Calculated properties

* Li8Hg (P-31m), interstitial O: DFT-r2SCAN O–host binding energy for a single guest atom 5.58 eV, relaxation volume of one O interstitial 0.8 Å3, Δμ$_{tot}$ of the cell upon incorporation of a single O atom 0.00 μB